Simulation summary

At the DFT (r2SCAN) level, Be2TeO [Cm] (remark: doubtful: the cell and its end members may not have kept one structure) shows a mixing energy relative to BeO and BeTe in the P63mc structure of 322.1 meV atom⁻¹.